## TaSn (P6/mmm)
TPSS results
density of states within about 0.2 eV of the Fermi level: 0.596 states/eV per atom

## SiSH2 (No. 8)
AFQMC results
cohesive energy: 3.163 eV/atom